DFT results

Si(111), with one H on each top Si atom, etch step (*Si)GeCl3 + H2O(g) → *SiH + GeCl3(OH)(g) (H2O breaking the last Ge-Si back bond), 1.15 nm² cell by RPBE//r²SCAN+rVV10 (remark: not checked against measurements) => reactant adsorption energy (negative if bound) 0.02 eV, overall reaction energy (isolated reactants to isolated products) 0.02 eV, ΔE (separated reactants → adsorbed products) 0.16 eV, desorption energy of the gas-phase product -0.14 eV
amorphous SiO2 with a surface OH density of 4.1 nm⁻², etch step (*O)2SiF2 + NH3(g) → (*O)SiF2(NH2) + *OH (NH3 breaking the Si-O back bond; once the site has reacted with 1 HF), fourfold-coordinated Si, initially 1.57/1.58 Å from its F neighbors and 1.59/1.61 Å from its O neighbors, 1.59 Å bond dissociates, 1.45 nm² simulation cell by HSE06-D3(BJ)//r²SCAN+rVV10 (remark: not checked against measurements; one patch of a glass that a learned potential made; one site of one small amorphous model; the surface is metastable, as it has a lower form) => reactant adsorption energy (negative if bound) -0.80 eV